GaN, (Mn<sub>Ga</sub> + V<sub>N</sub>) complex, charge +3, spin 2, about Cs symmetry, nucleus: Ga with 4 N at 1.92 to 1.98 Å, 2.97 Å from the atom with the most spin, mean of 2 alike by HSE06 (remark: the isotropic part lacks core polarization) => gallium-69 contact hyperfine constant 11.4 MHz, dipolar hyperfine coupling T(⁶⁹Ga) (A∥ = A<sub>iso</sub> + 2T) 1.22 MHz